Computed values

Si• with Ge, O and Si back bonds near the interface of HfO$_{2}$/SiO$_{2}$ on Si$_{0.5}$Ge$_{0.5}$(001) coherently strained to Si, 0.7 Å into the Si0.5Ge0.5 from interface 1, the upper (001) face of Si0.5Ge0.5 against SiO2, total charge 0, reaction: Si• + HF → Si-F + H; HISS + transition-state theory with a kT/h prefactor (remark: one path at one site in one model; the released atom ends up bonded, not free; an end point may not be fully relaxed; not checked against measurements); log10 of the zero-point-corrected forward rate per second (at 125 °C): -1.1; log10 of the zero-point-corrected forward rate per second (at 400 °C): 4.9; log10 of the zero-point-corrected reverse rate per second (at 125 °C): -11.1; log10 of the zero-point-corrected reverse rate per second (at 400 °C): -1.1
Ru substituting for Al at the RuAl(110)/Si-terminated 3C-SiC(111) coincidence interface, antisite at an Al site, 1.4 Å from the interface plane, 1.64 nm² of interface per antisite, matching 13:20 surface unit cells, rotated 16.1°, SiC at 0.8% and -1.3% strain; DFT-r2SCAN (remark: not checked against measurements; an idealized interface, with no sites tried inside the SiC; the host has moments that may be an artifact); segregation energy from a substitutional site in bulk RuAl (negative if bound): -0.56 eV
surface step TaCl$_{2}$* + H* ⟶ TaCl* + HCl* on TaSi$_{2}$(10$\bar{1}$2) terminated by Si; optB88-vdW//rev-vdW-DF2 (remark: the same calculation in rev-vdW-DF2 missed its lab check); activation barrier from the separately adsorbed reactants: 1.56 eV
amorphous AlF3, ligand transfer F* + Hhfac → hfac* + HF, which hands hfac to a top Al atom (originally bonded to 5 F), 1.39 nm² cell; r²SCAN+rVV10 (remark: this method missed its lab check on barriers; a higher saddle may lie on the way; a lower path may exist; one site of one small amorphous model; the barrier may be largely the molecule's release from another site; the product has a lower form); overall barrier (largest rise from any state to a later one, desorption included): 2.13 eV